Calculated properties

compound  symmetry  theory  modulus of elasticity in shear [GPa]  elastic modulus (E) [GPa]
Hf<sub>2</sub>Pt<sub>2</sub>In  P4<sub>2</sub>/mnm, No. 136  r2SCAN meta-GGA  60  161
InSbTe<sub>2</sub>  R-3m, No. 166  r²SCAN+rVV10  26  65
Na<sub>4</sub>TeO<sub>5</sub>  P-1, No. 2  r2SCAN meta-GGA  45  110
Na2LiAgO2  Ibam  r2SCAN meta-GGA  26  68
Nb<sub>9</sub>O<sub>21</sub>(PO<sub>4</sub>)  C2, No. 5  r2SCAN meta-GGA  77  200
InSb<sub>4</sub>Te<sub>7</sub>  P-3m1, No. 164  r²SCAN+rVV10  17  43
BaAg<sub>2</sub>GeS<sub>4</sub>  I222, No. 23  r²SCAN+rVV10  19  51
KNiVS4  P42/mnm  r²SCAN+U+rVV10  9  24
Rb<sub>3</sub>Zr<sub>2</sub>I<sub>7</sub>  P2/m, No. 10  r²SCAN+rVV10  10  24
VNF  P4/mmm, No. 123  r2SCAN meta-GGA  144  357
Ce3(PO4)4  P-1  r²SCAN+U  37  95
TlF3·H2O  Cm  r²SCAN+rVV10  18  50
Mg<sub>2</sub>Hg<sub>8</sub>SeS<sub>9</sub>  P1, No. 1  r²SCAN+rVV10  11  29
MgHgSn2P4  I-4  r²SCAN+rVV10  30  79
KB<sub>4</sub>CN<sub>3</sub>  P-6m2, No. 187  r2SCAN meta-GGA  57  141
YBi<sub>2</sub>ScO<sub>8</sub>  C2/c, No. 15  r²SCAN+rVV10  67  173